Calculated properties

hcp elemental thallium was studied in r²SCAN, where its mean atoms-in-molecules (AIM) charge on Tl equals 0.00 e.
Within r²SCAN, monoclinic Hf2RhPd intermetallic (C2/m) is found to have a mean atoms-in-molecules (AIM) charge on Hf of 1.64 e, a mean atoms-in-molecules (AIM) charge on Rh of -1.75 e and a mean atoms-in-molecules (AIM) charge on Pd of -1.52 e.
Within r²SCAN+rVV10, monoclinic barium indium antimonide Ba3In2Sb4 (C2/c) is found to have a mean atoms-in-molecules (AIM) charge on Ba of 1.33 e, a mean atoms-in-molecules (AIM) charge on In of 0.44 e and a mean atoms-in-molecules (AIM) charge on Sb of -1.22 e.
LiInAs (P-3m1) was studied in r²SCAN, where its mean atoms-in-molecules (AIM) charge on Li equals 0.87 e, its mean atoms-in-molecules (AIM) charge on In equals 0.58 e and its mean atoms-in-molecules (AIM) charge on As equals -1.45 e.
ScRuRh2B (P4/mmm) was studied in r²SCAN, where its mean atoms-in-molecules (AIM) charge on Sc equals 1.67 e, its mean atoms-in-molecules (AIM) charge on Ru equals -0.41 e, its mean atoms-in-molecules (AIM) charge on Rh equals -0.58 e and its mean atoms-in-molecules (AIM) charge on B equals -0.10 e.
Y8C3NSe4 (R-3m) was studied in r²SCAN, where its mean atoms-in-molecules (AIM) charge on Y equals 1.84 e, its mean atoms-in-molecules (AIM) charge on C equals -2.32 e, its mean atoms-in-molecules (AIM) charge on N equals -2.01 e and its mean atoms-in-molecules (AIM) charge on Se equals -1.44 e.
Ba3Mg4Ga4 (Immm) was studied in r²SCAN, where its mean atoms-in-molecules (AIM) charge on Ba equals 1.10 e, its mean atoms-in-molecules (AIM) charge on Mg equals 1.21 e and its mean atoms-in-molecules (AIM) charge on Ga equals -2.04 e.
Within r²SCAN, tetragonal copper telluride Cu3Te2 (P4mm) is found to have a mean atoms-in-molecules (AIM) charge on Cu of 0.21 e and a mean atoms-in-molecules (AIM) charge on Te of -0.31 e.
Within r²SCAN, tetragonal NbVPt6 intermetallic (P4/mmm) is found to have a mean atoms-in-molecules (AIM) charge on Nb of 1.73 e, a mean atoms-in-molecules (AIM) charge on V of 1.37 e and a mean atoms-in-molecules (AIM) charge on Pt of -0.52 e.
tetragonal potassium americium fluoride K3AmF8 (I4/mmm) was studied in r²SCAN, where its mean atoms-in-molecules (AIM) charge on K equals 0.91 e, its mean atoms-in-molecules (AIM) charge on Am equals 2.87 e and its mean atoms-in-molecules (AIM) charge on F equals -0.70 e.
cubic barium palladium phosphide BaPdP (P213) was studied in r²SCAN, where its mean atoms-in-molecules (AIM) charge on Ba equals 1.28 e, its mean atoms-in-molecules (AIM) charge on Pd equals -0.48 e and its mean atoms-in-molecules (AIM) charge on P equals -0.80 e.
tetragonal TiCu5Zn2 intermetallic (I4/mmm) was studied in r²SCAN, where its mean atoms-in-molecules (AIM) charge on Ti equals 1.39 e, its mean atoms-in-molecules (AIM) charge on Cu equals -0.33 e and its mean atoms-in-molecules (AIM) charge on Zn equals 0.13 e.
Mg5Zr (C2/m) was studied in r²SCAN, where its mean atoms-in-molecules (AIM) charge on Mg equals 0.72 e and its mean atoms-in-molecules (AIM) charge on Zr equals -3.60 e.
monoclinic copper aluminum silicide Cu8Al2Si (C2/m) was studied in r²SCAN, where its mean atoms-in-molecules (AIM) charge on Cu equals -0.39 e, its mean atoms-in-molecules (AIM) charge on Al equals 1.55 e and its mean atoms-in-molecules (AIM) charge on Si equals 0.02 e.
Rb2ZrSi2O7 (P21/m) was studied in r²SCAN, where its mean atoms-in-molecules (AIM) charge on Rb equals 0.87 e, its mean atoms-in-molecules (AIM) charge on Zr equals 2.78 e, its mean atoms-in-molecules (AIM) charge on Si equals 3.32 e and its mean atoms-in-molecules (AIM) charge on O equals -1.59 e.
Within r²SCAN, TiAl2Ge (I4/mmm) is found to have a mean atoms-in-molecules (AIM) charge on Ti of 1.04 e, a mean atoms-in-molecules (AIM) charge on Al of 0.13 e and a mean atoms-in-molecules (AIM) charge on Ge of -1.30 e.